Computed values

When C15H14CoN2O4 (P-1) is calculated with r²SCAN+rVV10, the distance to the next valence band of its spin is 0.00 eV.

We ran r²SCAN+rVV10 on Ra2PuS6 (P4_2/nmc) and found that its distance to the next valence band of its spin is 0.02 eV.